Relaxed structures from a DFT study of the etch step CCl4(g) → CCl3 (on 1 Ir) + Cl (on 1 Ir), where the CCl3 is held only through its Cl, with no bond from its C to the surface (CCl4 breaking its C-Cl bond) on bare IrO2(110)

They can include metastable forms and reference structures, such as a clean host or a free molecule. Learned potentials proposed many of the starting structures, and made any amorphous part.

A slab (CCl4Ir36O72), relaxed in r2SCAN+rVV10 with the first 36 atoms held:
113
Lattice="11.395 0 0 -4.3741 10.5221 0 0 0 25" pbc="T T F"
O 0 0 6
O 8.767 1.754 6
O 6.139 3.507 6
O 3.511 5.261 6
O 0.882 7.015 6
O -1.746 8.768 6
O 2.398 0.747 7.21
Ir 4.383 0.877 7.21
Ir 10.081 0.877 7.21
O 6.369 1.006 7.21
O -0.23 2.501 7.21
Ir 1.755 2.631 7.21
Ir 7.453 2.631 7.21
O 3.741 2.76 7.21
O 8.537 4.255 7.21
Ir -0.873 4.384 7.21
Ir 4.825 4.384 7.21
O 1.113 4.513 7.21
O 5.908 6.008 7.21
Ir 2.196 6.138 7.21
Ir 7.894 6.138 7.21
O -1.516 6.267 7.21
O 3.28 7.762 7.21
Ir -0.432 7.891 7.21
Ir 5.266 7.891 7.21
O 7.251 8.021 7.21
O 0.652 9.516 7.21
Ir -3.06 9.645 7.21
Ir 2.638 9.645 7.21
O 4.623 9.774 7.21
O 0 0 8.419
O 8.767 1.754 8.419
O 6.139 3.507 8.419
O 3.511 5.261 8.419
O 0.882 7.015 8.419
O -1.746 8.768 8.419
O 4.243 0.668 9.121
O 1.616 2.42 9.121
O -0.998 4.203 9.124
O 7.765 5.955 9.132
O 5.146 7.702 9.132
O 2.518 9.46 9.124
O 6.741 1.566 10.277
Ir 3.029 1.693 10.337
O 4.113 3.318 10.275
Ir 0.403 3.445 10.336
O 1.486 5.072 10.277
Ir 9.165 5.202 10.344
O -1.148 6.824 10.286
O 7.619 8.572 10.296
Ir 3.913 8.706 10.344
O 4.996 10.328 10.287
Ir 1.281 10.463 10.336
O 1.944 0.067 10.445
Ir 8.725 1.69 10.367
O -0.684 1.821 10.44
Ir 6.098 3.446 10.363
O 8.085 3.573 10.428
Ir 3.469 5.2 10.363
O 5.454 5.327 10.42
Ir 0.84 6.952 10.367
Ir 6.538 6.952 10.36
O 2.824 7.084 10.428
Ir -1.789 8.704 10.368
O 0.198 8.836 10.44
Ir 6.978 10.458 10.369
O 4.449 0.975 11.552
O 1.821 2.728 11.552
O -0.809 4.471 11.55
O 7.905 6.127 11.583
O 5.251 7.898 11.583
O 2.693 9.737 11.551
O 8.673 1.613 12.319
O 6.044 3.36 12.313
O 3.41 5.117 12.313
O 0.789 6.874 12.319
O -1.832 8.632 12.317
O 6.928 10.39 12.317
Ir -0.973 4.241 13.45
O 5.804 5.852 13.422
Ir 2.544 9.498 13.45
O 2.31 0.615 13.516
Ir 4.289 0.73 13.457
Ir 9.984 0.738 13.549
O -0.325 2.365 13.509
Ir 1.656 2.487 13.457
Ir 7.355 2.482 13.545
O 8.449 4.097 13.504
Ir 4.724 4.233 13.535
Ir 2.097 5.991 13.545
Ir 7.792 6.004 13.528
O 3.169 7.62 13.505
Ir -0.522 7.749 13.548
Ir 5.181 7.745 13.528
O 7.169 7.897 13.544
O 0.563 9.376 13.51
Ir -3.146 9.516 13.536
O 6.278 0.858 13.59
O 3.644 2.614 13.59
O 1.011 4.372 13.59
O -1.603 6.127 13.611
O 4.527 9.64 13.612
O 8.691 1.645 14.716
O 6.04 3.366 14.706
O 3.417 5.116 14.706
O 0.81 6.902 14.716
O -1.811 8.67 14.71
O 6.956 10.425 14.71
Cl 7.569 5.763 15.866
Cl 5.046 7.439 15.865
C 6.658 7.129 16.768
Cl 7.593 8.537 16.919
Cl 6.188 6.423 18.291

A slab (CCl4Ir36O72), relaxed in r2SCAN+rVV10 with the first 36 atoms held:
113
Lattice="11.395 0 0 -4.3741 10.5221 0 0 0 25" pbc="T T F"
O 0 0 6
O 8.767 1.754 6
O 6.139 3.507 6
O 3.511 5.261 6
O 0.882 7.015 6
O -1.746 8.768 6
O 2.398 0.747 7.21
Ir 4.383 0.877 7.21
Ir 10.081 0.877 7.21
O 6.369 1.006 7.21
O -0.23 2.501 7.21
Ir 1.755 2.631 7.21
Ir 7.453 2.631 7.21
O 3.741 2.76 7.21
O 8.537 4.255 7.21
Ir -0.873 4.384 7.21
Ir 4.825 4.384 7.21
O 1.113 4.513 7.21
O 5.908 6.008 7.21
Ir 2.196 6.138 7.21
Ir 7.894 6.138 7.21
O -1.516 6.267 7.21
O 3.28 7.762 7.21
Ir -0.432 7.891 7.21
Ir 5.266 7.891 7.21
O 7.251 8.021 7.21
O 0.652 9.516 7.21
Ir -3.06 9.645 7.21
Ir 2.638 9.645 7.21
O 4.623 9.774 7.21
O 0 0 8.419
O 8.767 1.754 8.419
O 6.139 3.507 8.419
O 3.511 5.261 8.419
O 0.882 7.015 8.419
O -1.746 8.768 8.419
O 4.249 0.672 9.122
O 1.638 2.457 9.124
O -0.991 4.217 9.131
O 7.784 5.964 9.131
O 5.151 7.717 9.124
O 2.5 9.442 9.121
O 6.745 1.57 10.281
Ir 3.036 1.696 10.336
O 4.117 3.324 10.283
Ir 0.402 3.45 10.344
O 1.482 5.075 10.295
O -1.146 6.822 10.305
Ir 6.542 6.956 10.344
O 7.628 8.577 10.295
Ir 3.911 8.715 10.336
O 4.999 10.339 10.283
Ir 1.286 10.467 10.338
O 1.95 0.072 10.435
Ir 8.73 1.697 10.364
O -0.677 1.822 10.421
Ir 6.1 3.452 10.364
O 8.084 3.577 10.413
Ir 3.47 5.205 10.368
Ir 9.168 5.201 10.359
O 5.453 5.336 10.421
Ir 0.842 6.957 10.37
O 2.828 7.089 10.435
Ir -1.784 8.709 10.37
O 0.201 8.841 10.441
Ir 6.984 10.463 10.368
O 1.82 2.718 11.549
O 5.321 7.985 11.549
O 4.452 0.979 11.553
O -0.883 4.338 11.58
O 7.855 6.11 11.58
O 2.705 9.748 11.553
O 8.688 1.628 12.316
O 6.052 3.386 12.316
O 3.434 5.148 12.321
O 0.811 6.902 12.319
O -1.823 8.659 12.319
O 6.945 10.408 12.321
O 2.317 0.631 13.528
Ir 9.999 0.75 13.55
Ir 4.297 0.752 13.461
O -0.307 2.371 13.545
Ir 1.667 2.506 13.452
Ir 7.364 2.497 13.536
O 8.446 4.119 13.466
Ir -0.962 4.272 13.528
Ir 4.738 4.259 13.549
O 5.817 5.888 13.545
Ir 2.119 6.018 13.549
Ir 7.824 6.013 13.528
O -1.585 6.164 13.489
O 3.203 7.642 13.527
Ir -0.507 7.78 13.54
Ir 5.184 7.762 13.452
O 0.575 9.401 13.534
Ir -3.142 9.528 13.549
Ir 2.555 9.517 13.46
O 6.284 0.879 13.585
O 3.652 2.639 13.579
O 1.046 4.394 13.573
O 7.166 7.913 13.573
O 4.545 9.646 13.579
O 8.683 1.628 14.709
O 6.055 3.382 14.709
O 3.439 5.155 14.719
O 0.815 6.92 14.713
O -1.808 8.671 14.713
O 6.95 10.415 14.719
Cl -0.894 4.456 15.877
Cl 7.967 6.146 15.878
C 8.896 4.794 16.792
Cl 7.961 3.391 16.99
Cl -2.008 5.53 18.293
